DFT results

crystal, space group, system, theory, remark, highest zone-center phonon frequency [cm⁻¹]
cubic Ba₂Rh, Fm3̄m, lattice fixed to that of Sr₂Rh, optPBE-vdW, without LO-TO splitting, 93
tetragonal FeMn₃Ni₂, P4/mmm, biaxially strained by +1.5% in the (110) plane, GGA-PBEsol, without LO-TO splitting, 283
Al2BiSbTe4, P2/m, at 1 GPa, HSE06, without LO-TO splitting, 258
WMo2S2Se4, Cm, -, PET-OMat-S+D3(BJ) (machine-learned potential), without LO-TO splitting, 410
monoclinic Cu₁₀InSn, C2/m, biaxially strained by -1.6% in the (010) plane, GGA-PBEsol, without LO-TO splitting, 250
rhombohedral Al₃Bi₄Ga₂P, R3m, -, r²SCAN, without LO-TO splitting, 407
Mg2GeSiAs4, I-4, on the lattice of Mg2SnSiAs4, r²SCAN, without LO-TO splitting, 355
trigonal Ga₂In₂PSb₃, P3m1, -, PET-OMAD-S (machine-learned potential), without LO-TO splitting, 300